DFT results

Formula & Symmetry & Case & Method & Result \\
\hline
AuAgY$_2$Ba$_2$Se$_2$Te$_4$ & Amm2, #38 & - & r2SCAN & atomic volume 30 Å³/atom \\
Kr & Pm$\bar{3}$n, #223 & at 6 GPa & HSE06+D3 & wavenumber of the lowest-lying optical phonon at the Brillouin zone centre (negative if imaginary) 41.47 1/cm \\